Computed values

[hybrid DFT (HSE06)] Ti3Zn2CuGa6 in C2/m: density of states within about 0.4 eV of the Fermi energy = 0.251 states/eV per atom, Hill shear modulus = 78.30 GPa, VRH Young's modulus = 192.6 GPa, highest Γ-point phonon frequency of the simulation cell = 293.3 cm^-1, isotropic Poisson ratio (VRH) = 0.230, v_L (polycrystal) = 5.619 km s⁻¹
[PBEsol+SOC] MnIr3 in P4/mmm (remark: not the ground state): density of states within about 0.4 eV of the Fermi energy = 0.992 states/eV per atom, maximum site-projected spin moment = 2.346 Bohr magnetons, magnitude of the largest atomic orbital magnetic moment = 0.116 Bohr magnetons
[MS0] half-Heusler DyPtBi: density of states within about 0.4 eV of the Fermi energy = 1.511 states/eV per atom, spin polarization near the Fermi level = -87.71 %, maximum site-projected spin moment = 4.655 Bohr magnetons
[AM05] Sr2CaPd3Si6 in No. 12, at the lattice parameters of Sr2CaNi3Si6: density of states within about 0.4 eV of the Fermi energy = 0.282 states/eV per atom
[DFT-PBEsol] MnCo2Bi in Immm: density of states within about 0.4 eV of the Fermi energy = 0.548 states/eV per atom, spin polarization near the Fermi level = -1.80 %, highest Γ-point phonon frequency of the simulation cell = 221.7 cm^-1, maximum site-projected spin moment = 3.509 Bohr magnetons
[DFT (r2SCAN)] Ti2RhAl8 in P4/mmm: density of states within about 0.4 eV of the Fermi energy = 0.422 states/eV per atom
[DFT (r2SCAN)] HfNbRuZn in I4/mmm: density of states within about 0.4 eV of the Fermi energy = 0.733 states/eV per atom, highest Γ-point phonon frequency of the simulation cell = 218.0 cm^-1, formation energy referenced to the P4/mmm phases of Hf2RuZn and Nb2RuZn = 51.13 meV atom⁻¹
[OFR2] V5MoNi2 in No. 115: density of states within about 0.4 eV of the Fermi energy = 1.295 states/eV per atom